Calculated properties

Calculations on the (010) surface of Ba2SrPd (Immm) (9.1 Å film) with HSE yield a work function of 2.26 eV.
Calculations on Sr<sub>2</sub>AgPdAu<sub>8</sub> (P-6m2) with GGA-PBEsol yield an energy of formation of -0.45 eV per atom.
With HISS, we obtain for a 2D form of BSe (R3m) (2 ML) a theoretical band gap of 3.71 eV.
Calculations on the point defect V<sub>Hf</sub><sup>0</sup> in ordered Hf<sub>0.5</sub>Ti<sub>0.5</sub>CuGe<sub>2</sub> (P4mm) (supercell size: 32 atoms) with DFT-LDA yield a density of states within about 0.4 eV of the Fermi level of 0.433 states/eV per atom.
With HISS, we obtain for the (10-11) surface of Ag2CuAl2 (R-3m) (7.4 Å film) a work function of 4.12 eV.
Calculations on the point defect Al<sub>i</sub><sup>0</sup> in CuAlGe (F-43m) (supercell size: 24 atoms) with r²SCAN yield a density of states within about 0.4 eV of the Fermi level of 0.264 states/eV per atom.
Calculations on GeSi6C (Amm2) with SCAN+rVV10 yield a density of states within about 0.4 eV of the Fermi level of 0.091 states/eV per atom.
Calculations on the (010) face of TiV<sub>2</sub>C (Cmcm) (13.0 Å thick layer) with rMS-RPBEl (remark: doubtful: it includes the strain energy of another functional's geometry) yield a surface energy of 2.58 J/m².
Calculations on the point defect Bi<sub>Sb</sub> (next to 3 Cr and 3 Fe) in CrFe<sub>3</sub>Sb<sub>4</sub> (P-3m1) (1 of 16 replaced) with r²SCAN+rVV10 (remark: doubtful: the run may have ended in a false, metastable or unconverged electronic or spin state) yield a density of states within about 0.4 eV of the Fermi level of 0.721 states/eV per atom, a spin polarisation near the Fermi level of -32.24 %, a net spin moment of the cell of 42.48 μB and a largest spin moment on one atom of 3.439 μB.
Calculations on the point defect V<sub>O</sub><sup>0</sup> (site 1 of 4) in Sn<sub>6</sub>GeO<sub>8</sub> (P6<sub>3</sub>mc) (30-atom cell, chemical potentials of the pure elements) with DFT-LDA (remark: doubtful: it includes the strain energy of another functional's geometry) yield a defect formation energy of 4.17 eV.
Calculations on the (11-20) surface of CsYbS2 (R-3m) (5.9 Å film) with GGA-PBEsol (remark: 4f levels left out) yield an electron affinity of 2.13 eV.
Calculations on the point defect Mn<sub>Cr</sub> in HfWCr<sub>4</sub> (F-43m) (1 of 16 replaced) with rMS-RPBEl (remark: doubtful: it includes the strain energy of another functional's geometry) yield a substitution energy of -0.08 eV.
Calculations on Si substituting for Ge (7-fold site) in Y2PtAl6Ge4 (R-3m) (1 in 16) with BEEF-vdW yield a density of states within about 0.4 eV of the Fermi level of 0.238 states/eV per atom.
Calculations on Mn3Cr8Si5 (Pm-3m) with PBEsol+DMFT yield a largest lasting moment of a d shell in the paramagnet of 1.794 μB, a largest instantaneous moment of a d shell of 2.479 μB and a mass enhancement of the quasiparticles of 2.589.
Calculations on the point defect Ge<sub>Co</sub><sup>0</sup> in CoNbGe<sub>2</sub> (P4/nmm) (supercell size: 32 atoms) with r²SCAN yield a mean outward shift of the defect site's first shell of neighbours of 0.027 Å and a largest shift of a host atom of 0.221 Å.
Calculations on the point defect Mg<sub>Ca</sub> in CaPtF<sub>6</sub> (R-3) (1 of 4 replaced) with SevenNet-l3i5 (machine-learned potential) yield a substitution energy of 1.69 eV.
Calculations on GdSnO (P4/nmm) with GGA-PBEsol yield a lattice constant a of 3.934 Å and a lattice constant c of 7.848 Å.
Calculations on the (100) face of AgSbS (Pnma) (12.3 Å thick layer) with HSE yield a surface energy of 0.20 J/m².
With r²SCAN, we obtain for the point defect Li<sub>i</sub><sup>0</sup> in Hg<sub>2</sub>TeBr<sub>3</sub> (P2<sub>1</sub>/c) (24-atom cell, chemical potentials of the pure elements) (remark: doubtful: it includes the strain energy of another functional's geometry) a defect formation energy of -1.62 eV.
Calculations on the (100) surface of Cd2Hg3Te5 (Imm2) (9.2 Å film) with Stillinger-Weber (force field) yield a surface energy of 0.49 J/m².
With HSEsol, we obtain for the point defect Hf<sub>Mo</sub> in gamma-MoC (1 of 18 replaced) a density of states within about 0.4 eV of the Fermi level of 0.210 states/eV per atom.
Calculations on the point defect Br<sub>S</sub> (3-fold site) in Chevrel-phase Mo<sub>3</sub>S<sub>4</sub> (1 of 16 replaced) with HSE (remark: doubtful: it includes the strain energy of another functional's geometry) yield a substitution energy of -0.14 eV.
With DD-r²SCANH+SOC, we obtain for a neutral Sb-on-In antisite in InSb3S6 (Cmc21) (40-atom cell) a theoretical widest gap near the Fermi level of 1.475 eV and a theoretical gap between filled and empty levels of 1.475 eV.
With PET-MAD-S 1.6 (machine-learned potential), we obtain for the (100) face of Sr<sub>2</sub>Pd<sub>2</sub>Bi<sub>3</sub> (C2/m) (15.9 Å thick layer) a surface energy of 0.44 J/m².